DFT results

Crystal & Symmetry & Theory & Result \\
\hline
AlCa₃N₃ & Cmce & r²SCAN + spin-orbit coupling & VB spin splitting 0.00 meV; linear-in-k valence-band spin-splitting parameter 0.00 eV Å; SOC-induced conduction-band spin splitting 0.00 meV; conduction-band spin-splitting coefficient α 0.00 eV Å \\
ordered Cs₀.₆Li₀.₄Br & Imm2 & r²SCAN + spin-orbit coupling & VB spin splitting 0.00 meV; SOC-induced conduction-band spin splitting 0.00 meV \\
C₁₄H₂₆N₄O₁₀ & P1̄ & r²SCAN + spin-orbit coupling & VB spin splitting 0.00 meV; linear-in-k valence-band spin-splitting parameter 0.00 eV Å; SOC-induced conduction-band spin splitting 0.00 meV; conduction-band spin-splitting coefficient α 0.00 eV Å \\
Cs₂F₁₂Ga₃Li & R3̄m & r²SCAN + spin-orbit coupling & VB spin splitting 0.00 meV; linear-in-k valence-band spin-splitting parameter 0.00 eV Å; SOC-induced conduction-band spin splitting 0.00 meV; conduction-band spin-splitting coefficient α 0.00 eV Å \\
B₄H₁₆NaSc & Cmcm & r²SCAN + spin-orbit coupling & VB spin splitting 0.00 meV; linear-in-k valence-band spin-splitting parameter 0.00 eV Å; SOC-induced conduction-band spin splitting 0.00 meV; conduction-band spin-splitting coefficient α 0.00 eV Å \\
Ca2ZrO4 & Pbam & r²SCAN + spin-orbit coupling & VB spin splitting 0.00 meV; linear-in-k valence-band spin-splitting parameter 0.00 eV Å; SOC-induced conduction-band spin splitting 0.00 meV; conduction-band spin-splitting coefficient α 0.00 eV Å \\
Cl₆CuIrRb₂ & P3̄m1 & r²SCAN + spin-orbit coupling & VB spin splitting 0.00 meV; linear-in-k valence-band spin-splitting parameter 0.00 eV Å; SOC-induced conduction-band spin splitting 0.00 meV; conduction-band spin-splitting coefficient α 0.00 eV Å \\
Ag₂F₆InNa & P2₁/c & r²SCAN + spin-orbit coupling & VB spin splitting 0.00 meV; linear-in-k valence-band spin-splitting parameter 0.00 eV Å; SOC-induced conduction-band spin splitting 0.00 meV; conduction-band spin-splitting coefficient α 0.00 eV Å \\
BaF₆O₄Zr₃ & Fm3̄m & r²SCAN + spin-orbit coupling & VB spin splitting 0.00 meV; linear-in-k valence-band spin-splitting parameter 0.00 eV Å; SOC-induced conduction-band spin splitting 0.00 meV; conduction-band spin-splitting coefficient α 0.00 eV Å \\
F₃IPb₂ & Cmcm & r²SCAN + spin-orbit coupling & VB spin splitting 0.00 meV; linear-in-k valence-band spin-splitting parameter 0.00 eV Å; SOC-induced conduction-band spin splitting 0.00 meV; conduction-band spin-splitting coefficient α 0.00 eV Å \\
C26H22Bi2Br6S4 & P-1 & r²SCAN + spin-orbit coupling & VB spin splitting 0.00 meV; linear-in-k valence-band spin-splitting parameter 0.00 eV Å; SOC-induced conduction-band spin splitting 0.00 meV; conduction-band spin-splitting coefficient α 0.00 eV Å \\
Ca₃In₂N₄ & C2/c & r²SCAN + spin-orbit coupling & VB spin splitting 0.00 meV; linear-in-k valence-band spin-splitting parameter 0.00 eV Å; SOC-induced conduction-band spin splitting 0.00 meV; conduction-band spin-splitting coefficient α 0.00 eV Å \\